First-principles data

1. Hf2Ge (I4/mcm), at 6 GPa: DFT (PBEsol) resistivity times mean free path, ρλ (along c) 10.57 10⁻¹⁶ Ω m²